Calculated properties

B3LYP-D4/C-PCM with no outer waters gives [RuF₂(OH)₃(H₂O)]⁻ in aqueous solution (octahedral, triplet) a largest harmonic vibrational wave number ν̃ of 3802 cm-1.